Calculated properties

Compound & Space group & Method & Resistivity times mean free path along worst axis [×10⁻¹⁶ Ω m²] \\
\hline
Mn$_{5}$Ga$_{6}$ & C2/m, monoclinic & r2SCAN meta-GGA & 23.0 \\